iron iridium bromide FeIrBr₆ (P-31c) by r2SCAN+U+rVV10 -> heat of formation -0.53 eV per atom
Sc30Ta6(CN)N35 (Cm), no spin by r²SCAN -> heat of formation -1.99 eV per atom
yttrium zirconium silicide YZr₁₅Si₁₆ (Cm) by r²SCAN -> heat of formation -0.96 eV per atom
In3Se4 (C2/m) by r²SCAN -> heat of formation -0.64 eV per atom